DFT results

LaAuSn in P63mc | r²SCAN | avg. on-site spring constant k of La: 90 N/m | avg. on-site spring constant k of Au: 66 N/m | avg. on-site spring constant k of Sn: 113 N/m
cubic AgY₅Se₈ in F4̄3m | r²SCAN+rVV10 | avg. on-site spring constant k of Ag: 42 N/m | avg. on-site spring constant k of Y: 127 N/m | avg. on-site spring constant k of Se: 99 N/m
triclinic Pr₂SiO₄CN₂ in P1̄ | r²SCAN | avg. on-site spring constant k of Pr: 199 N/m | avg. on-site spring constant k of Si: 748 N/m | avg. on-site spring constant k of C: 875 N/m | avg. on-site spring constant k of O: 273 N/m | avg. on-site spring constant k of N: 493 N/m
NaAgO in I4/mmm | r²SCAN | avg. on-site spring constant k of Na: 63 N/m | avg. on-site spring constant k of Ag: 147 N/m | avg. on-site spring constant k of O: 162 N/m
orthorhombic PtYGe in Pnma | r²SCAN | avg. on-site spring constant k of Y: 109 N/m | avg. on-site spring constant k of Pt: 112 N/m | avg. on-site spring constant k of Ge: 134 N/m
AuI in P42/ncm | r²SCAN+rVV10 | avg. on-site spring constant k of Au: 88 N/m | avg. on-site spring constant k of I: 86 N/m
hexagonal InAuY in P6̄2m | r²SCAN | avg. on-site spring constant k of Y: 92 N/m | avg. on-site spring constant k of Au: 90 N/m | avg. on-site spring constant k of In: 98 N/m
triclinic CrAlGd₃S₇ in P1 | r²SCAN | avg. on-site spring constant k of Gd: 114 N/m | avg. on-site spring constant k of Al: 218 N/m | avg. on-site spring constant k of Cr: 113 N/m | avg. on-site spring constant k of S: 121 N/m
α-RuP4 in P21/c | r²SCAN | avg. on-site spring constant k of Ru: 285 N/m | avg. on-site spring constant k of P: 259 N/m
NiAs-type SnCu | r²SCAN | avg. on-site spring constant k of Cu: 93 N/m | avg. on-site spring constant k of Sn: 91 N/m
monoclinic Al₂SrTeO₆ in C2/c | r²SCAN | avg. on-site spring constant k of Sr: 140 N/m | avg. on-site spring constant k of Al: 423 N/m | avg. on-site spring constant k of Te: 453 N/m | avg. on-site spring constant k of O: 245 N/m
orthorhombic Sn₂Pd₂NbSc in Pmn2₁ | r²SCAN | avg. on-site spring constant k of Sc: 121 N/m | avg. on-site spring constant k of Nb: 177 N/m | avg. on-site spring constant k of Pd: 163 N/m | avg. on-site spring constant k of Sn: 151 N/m